Formula; Case; Theory; Remark; Result
baddeleyite (zirconium(IV) oxide); pair made of a scandium-on-zirconium substitution and a niobium-on-zirconium substitution, energetically preferred configuration in each charge state; HSE06; not checked against measurements; "relaxation volume (charge 0) -4.4 Å³; slope of the formation energy with tensile biaxial strain in the (001) plane (charge 0) 86 meV/%; slope of the formation energy with tensile strain under uniaxial stress along [100] (charge 0) 26 meV/%"
hydrogen-free diamond(100) (2×1) symmetric-dimer surface; O atom (bonded to Mo) of intact adsorbed MoO2Cl2, areal coverage of 0.99 per square nanometer; r2SCAN ΔSCF on r2SCAN+rVV10 geometries; "its lab check passed, but had no case like this; partly dissociated, with a bond stretched by over 18%; less sure, as electrons probably drifted into a level that the hole pulls down"; core-level O 1s binding energy (from the vacuum level of the adsorbate-free surface, calibrated to one measured line) 536.47 eV
Si2Cl6 on Si-terminated NiSi2(111) with 1.7 preadsorbed PF3 per nm²; 1.15 nm² of surface per periodic cell; RPBE//rev-vdW-DF2; the same calculation in rev-vdW-DF2 missed its lab check on clean surfaces; "adsorption energy (negative if bound) 0.27 eV; change in adsorption energy from the clean surface (positive if weaker) -0.10 eV"
perovskite SrZrO3 supercell of 8 formula units with 1 Zr replaced by Sr and 1 O removed; zero-stress geometry in P1, lowest-energy atomic arrangement found, axes chosen so that apc ≤ bpc ≤ cpc; r2SCAN+rVV10; "this method missed its lab check; the cell is polar, so this may be a frozen ferroelectric's response"; "soft-mode frequency along a 69 cm-1; soft-mode frequency along b 196 cm-1; soft-mode frequency along c 211 cm-1; soft-mode share of the ionic permittivity along a 0.08; soft-mode share of the ionic permittivity along b 0.11; soft-mode share of the ionic permittivity along c 0.09"
Zr(NEtMe)4 adsorbed on α-cristobalite SiO2(101) with 4.9 F per nm²; coverage 0.61 per nm², intact; r2SCAN+rVV10; -; "net Bader charge on the adsorbate 0.06 e; vacuum level shift on adsorption -0.05 eV"
Si3H8* → SiH3SiHSiH3* + H* on Ru/Si-terminated CsCl-type RuSi(110) with 7.2 Cl/nm² preadsorbed; 0.97 nm² of surface per periodic cell; optB88-vdW//rev-vdW-DF2; "the same calculation in rev-vdW-DF2 missed its lab check on clean surfaces' barriers; the surface itself rearranges; the layer rearranges into a higher form than its reference, and a lower one may exist; an adsorbate has partly split; an adsorbed state may be short-lived; the barrier may be too high, as the path starts above the reactants' lowest state"; reverse activation barrier from the separately adsorbed products 0.70 eV
ZB Zn0.67Mg0.33O containing lanthanum dopants on 8.33% of cation sites and compensating cation vacancies at a site fraction of 4.17%; stress-free, Zn26Mg16La4O48 SQS supercell, one configuration; HSE06 on r2SCAN+rVV10 geometries; not checked against measurements; "highest filled level relative to the wurtzite phase's (aligned at the anions) -0.08 eV; lowest empty level relative to the wurtzite phase's (aligned at the anions) -0.06 eV"
NH3-assisted hydrolysis of the Si–O bond in Si(OH)3-OH in water; 3 extra explicit H2O, [etchant] = 1 M, associative pathway; r2SCAN-D4/SMD//B3LYP-D4; this method missed its lab check; Gibbs energy of the product complex relative to the separated reactants (25 °C) 14.9 kJ/mol
aluminium nitride (AlN); manganese-on-aluminum substitution, charge 0, spin 2, about C3v symmetry, nucleus: Al with 4 N at 1.89 to 1.90 Å, 4.35 Å from the atom with the most spin, mean of 3 alike; r2SCAN on HSE06 geometries; the isotropic part lacks core polarization; "isotropic ²⁷Al hyperfine coupling a 0.04 MHz; axial ²⁷Al hyperfine coupling b (A∥ = a + 2b) 0.25 MHz"
aqueous conversion of [FeCl2(OH)(H2O)2]⁻ (trigonal bipyramidal, quintet) to [FeCl2(OH)(H2O)]⁻ (tetrahedral, quintet); water in the balanced reaction taken as liquid; PBE0-D3(BJ)/SMD//B3LYP-D4 with no outer waters; not checked against measurements; standard Gibbs energy change at 25 °C -6.1 kJ/mol
the reaction CH3C(CH3)NCCH2* → CH3CCH3* + CH2CN* on Al/Cu-terminated η2-CuAl(001) (axes b < c < a); -; RPBE//rev-vdW-DF2; not checked against measurements; reaction energy (each species adsorbed separately) -0.30 eV
ZrO2:(Y,W) in the polar Pca2₁ phase, on 6.25% and 3.12% of cation sites respectively; stress-free, Zr29Y2WO64 SQS supercell, one configuration; r2SCAN+rVV10; -; "density 6.130 g/cm³; effective polar phonon frequency 299 cm-1"
asymmetric-dimer Si0.5Ge0.5(100)-p(2×2) dosed from the pristine state to 3.3 adsorbed O per nm²; simulation cell with a 1.23 nm² cross-section parallel to the surface; r2SCAN+rVV10; "a rebuilt layer, which a real surface needn't reach; one random arrangement of the alloy"; "mean Bader charge before the modification (surface Si bonded to 1 O of the added atoms) 0.15 e; mean Bader charge after the modification (surface Si bonded to 1 O of the added atoms) 0.92 e; mean length of the intact back bonds to Ge, Si before the modification (surface Si bonded to 1 O of the added atoms) 2.400 Å; mean length of the intact back bonds to Ge, Si after the modification (surface Si bonded to 1 O of the added atoms) 2.382 Å"
gallium monophosphide (GaP); pair made of a vacancy on the gallium sublattice and a nitrogen-on-phosphorus substitution, charge -2, spin 1/2, about C1 symmetry, nucleus: N with 3 Ga at 1.91 Å, part of the defect, 4.11 Å from the atom with the most spin; DD-PBE0 on HSE06 geometries; -; "isotropic ¹⁴N hyperfine coupling a -0.10 MHz; axial ¹⁴N hyperfine coupling b (A∥ = a + 2b) 0.15 MHz; quadrupole coupling eQVzz/h of ¹⁴N -3.46 MHz; net spin on the atom (in its Voronoi cell) 0.003 electrons"
amorphous ternary oxide containing indium and gallium in a mole ratio of 1 to 1; "In atom (bonded to 6 O; 2.24 Å from the defect) at an O vacancy (charge +2; the missing O was bonded to 4 In; nearest metals In at 2.1 Å, In at 2.2 Å, In at 2.2 Å, In at 2.2 Å and Ga at 3.4 Å)"; r2SCAN; "not checked against measurements; a learned potential made the glass; without the cell's charged background, about 0.2 eV higher per unit of positive charge; with the core hole its sign may differ"; "initial-state In 1s binding-energy shift (relative to its element's mean in the defect-free film) -0.23 eV; initial-state In 1s binding-energy shift (relative to the same atom without the defect) -0.18 eV"
O_i in amorphous InGaZnO4; at a site where it rests at charge 0 as a peroxide ion, with O bonded to Ga at 1.94 Å, Ga at 2.32 Å, and O bonded to Ga at 1.89 Å, Zn at 2.27 Å, Zn at 2.36 Å; HSE06 (relaxed in HSE06); "a learned potential made the glass; not checked against measurements, and a related check on crystals missed; one site in one model"; transition level above valence band (-1/-2) 0.85 eV